First-principles data

compound; system; method; remark; energy of the highest point on the proposed path relative to the gas-phase reactant [eV]
formation of AlH(CH₃)* and CH₃* from AlH(CH₃)₂* on the Al/Rh-terminated (110) facet of RhAl already carrying 15.8 Rh adatoms per nm²; 1.01 nm² cell; r2SCAN+rVV10//rev-vdW-DF2; "the same calculation in rev-vdW-DF2 missed its lab check on clean surfaces' barriers; the barrier may be far too high, as the top wasn't joined to the reactant; no saddle, as the path falls straight to the products"; -3.30